Simulation summary

W self-diffusion along the coincidence interface of W(001) with TiN(001), 8:9 coincidence cell, rotation angle 45°, TiN strained by -0.2% and -0.2% / GGA-PBEsol (remark: the same calculation in r2SCAN missed its lab check; an idealized interface; may depend on the cell's width) / W self-interstitial migration energy along [010]: 2.82 eV / W self-interstitial migration energy along [1̄00]: 2.82 eV